[r²SCAN on HSE06 geometries] argutite (GeO2), Co_Ge, charge 0, spin 1/2, about D2h symmetry, nucleus: Ge with 6 O at 1.87 to 1.92 Å, 3.42 Å from the atom with the most spin, mean of 4 alike: quadrupole coupling eQVzz/h of ⁷³Ge = 16.6 MHz, net spin on the atom (in its Voronoi cell) = 0.000 electrons